DFT results

When AgAlCu₆ [#65] is calculated with PET-OMAD-S (machine-learned potential) (remark: doubtful), the energy of mixing from Cu3Al and Cu3Ag in the Immm structure is 9.650 meV/atom.